First-principles data

PBEsol predicts that the BaBF₅(100) surface in #31 (slab thickness = 5.0 Å) has a theoretical smallest direct gap of 7.330 eV.
r2SCAN gives a neutral Y monovacancy in ZrYN₂ in #123 (cell size N_atoms = 32) a density of states N(E) averaged over approximately EF ± 0.4 eV of 0.172 states/eV per atom.
r2SCAN gives a neutral Zn monovacancy (site 2 of 4) in Zn₈Pd₄Y in #12 (cell size N_atoms = 26) an average outward breathing displacement of the defect's nearest neighbours of -0.027 Å and a maximum host-atom displacement of 0.406 Å.
OFR2 gives CdZn₅S₂SeTe₃ in #8 a hole effective mass (harmonic mean over directions) of 0.252 mₑ and a mixing energy relative to Cd₆S₂SeTe₃ and Zn₆S₂SeTe₃ in the Cm structure of -5.558 meV atom⁻¹.